First-principles data

Task: estimate the DFT (PBEsol) result for Zr4ZnInN2 (P-6m2) (on the lattice of Ti4ZnInN2).
Answer: DOS within ~0.2 eV of EF 0.420 states/eV per atom

Q: What does hybrid DFT (HSE06) give for Sr2BiF2 (I4/mmm, #139) (remark: without LO-TO splitting)?
A: The highest Γ-point phonon frequency is 298 cm-1.

Task: estimate the hybrid DFT (HSE06) result for CaPdNiP2 (I-4m2) (+1.2% uniaxial strain along [001]).
Answer: V/N 15.4 A^3/atom

Task: estimate the MS0 result for Mg3Cu2In (P4/mmm, #123) (-0.75% biaxial strain in the (001) plane).
Answer: DOS within ~0.2 eV of EF 0.292 states/eV per atom

Task: estimate the hybrid DFT (HSE06) result for MoAu5 (Cmmm, #65) (remark: not the ground state).
Answer: formation energy 0.23 eV atom⁻¹

Task: estimate the DFT (r2SCAN) result for PbGeTe4 (I422, #97) (+0.5% biaxial strain in the (001) plane).
Answer: V/N 31.5 A^3/atom

Q: What does hybrid DFT (HSE06) give for Mg2CdZnSe4 (P-4m2) (-2% biaxial strain in the (110) plane)?
A: The calculated energy band gap is 2.66 eV.

Task: estimate the PET-OMat-S (machine-learned potential) result for NaAgGa2Te4 (I-4, #82) (-2.25% biaxial strain in the (001) plane) (remark: without LO-TO splitting).
Answer: highest Γ-point phonon frequency 195 cm-1

Task: estimate the DFT-LDA result for CsCl-type iron monosilicide (+2% biaxial strain in the (110) plane, other dimensions held).
Answer: energy relative to the unstrained structure 14.69 meV atom⁻¹ and avg. in-plane stress (+ = tension) 11.15 GPa

Q: What does hybrid DFT (HSE06) give for HfNiBi (F-43m, #216) (-1.5% biaxial strain in the (110) plane) (remark: without LO-TO splitting)?
A: The highest Γ-point phonon frequency is 202 cm-1.

Q: What does DFT (r2SCAN) give for EuLa2Ga3 (P4/mmm, #123)?
A: The magnetic moment per atom is 1.17 μ_B/atom.

Task: estimate the hybrid DFT (HSE06) result for Ti5W (P-1, #2).
Answer: formation energy 0.05 eV atom⁻¹